DFT results

When oxygen adatom on CO-precovered molybdenum (321) (9.0 × 10¹⁴ CO per cm²) (supercell area of 1.11 nm²) is calculated with rev-vdW-DF2 (remark: the layer rearranges into a higher form than its reference, and a lower one may exist; the layer has a lower arrangement that the search missed; the search may have missed a lower arrangement of the layer), the shortest O–Mo bond length between adsorbate and surface is 1.96 angstrom.